Calculated properties

## single-atom F adsorbate on free-standing puckered SnSe monolayer
rev-vdW-DF2 results
remark: a carrier spreads over the cell; its spin or shape changed in this method; not checked against measurements
binding energy of the free neutral atom to the sheet (positive if bound): 3.75 eV